Calculated properties

* gas-phase dissociative electron attachment e⁻ + ZrCl3(OPh) → ZrCl3 + OPh⁻: B2GP-PLYP-D3(BJ)//ωB97X-D3(BJ) (remark: not checked against measurements) thermodynamic threshold energy at 0 K 2.13 eV
* gas-phase dissociative ionization e⁻ + Ge(NMe2)3 → Ge(NMe2)2⁺ + NMe2 + 2 e⁻: B2GP-PLYP-D3(BJ)//ωB97X-D3(BJ) (remark: not checked against measurements) thermodynamic threshold energy at 0 K 8.40 eV